Calculated properties

When the (012) surface of orthorhombic LiCdAlP2 (space group No. 24) is calculated with r2SCAN, the surface energy is 0.76 J/m2.
When the (10-10) surface of Sr4Zn3Al3Si17 (space group R3c) is calculated with r2SCAN (remark: perhaps lowered by a distortion), the surface energy is 0.87 J/m2.